Computed values

Sb substituting for As in Ga2AlPAs2 (Cm) (1 in 10) was studied in PET-OMAD-S+D3(BJ) (machine-learned potential), where its substitution energy equals 0.64 eV.